Computed values

- Mo(110), with half a layer of O in threefold hollows (2×1), inhibitor layer of (dimethylamino)trimethylsilane (bound by SiMe3(NMe2) → SiC3H9* + C2H6N*), 1.82 nm² cell: rev-vdW-DF2//r2SCAN+rVV10 (remark: r2SCAN+rVV10 missed its lab check on layers' densities and losses; sensitive to the site) reaction energy per added molecule (from 0 to 0.6 per nm²) -1.95 eV, reaction energy per added molecule (from 0.6 to 1.1 per nm²) -1.90 eV, reaction energy per added molecule (from 1.1 to 1.7 per nm²) -0.37 eV
- bare Cu(111), ordered monolayer of the thiol C10H5F17S (R-SH → RS* + ½ H2, R = 1H,1H,2H,2H-perfluorodecyl): BEEF-vdW on rev-vdW-DF2 geometries (remark: not checked against measurements; without the metal adatoms that real thiolates bind; a small difference, which magnifies errors) reaction energy per added molecule (on going from 2.60 to 3.04 per nm², negative if favourable) -3.4 eV, reaction energy per added molecule (on going from 3.04 to 3.64 per nm², negative if favourable) -1.6 eV
- methylated amorphous SiO2 with 2.8 Si-CH3/nm² and 1.4 OH/nm² (model of SiOCH), inhibitor layer of butyl(dimethylamino)dimethylsilane (bound by SiMe2(nBu)(NMe2) + H* → SiC6H15* + C2H7N), simulation cell cross-section 1.45 nm²: HSE06-D3(BJ)//r2SCAN+rVV10 (remark: r2SCAN+rVV10 missed its lab check on layers' densities and losses; another form might fill its gaps; one patch of a glass that a learned potential made; the slab may have a lower form) reaction energy per added molecule (from 0 to 0.7 per nm²) -1.42 eV, reaction energy per added molecule (from 0.7 to 1.4 per nm²) 0.12 eV
- clean W(110), inhibitor layer of butanethiol (bound by BuSH → C4H9* + S* + ½ H2), simulation cell cross-section 1.48 nm²: RPBE//r2SCAN+rVV10 (remark: r2SCAN+rVV10 missed its lab check on layers' densities and losses; its electronic state is in doubt; the first product reacted further; this form may be reached only by further steps) reaction energy per added molecule (from 2.7 to 3.4 per nm²) -1.01 eV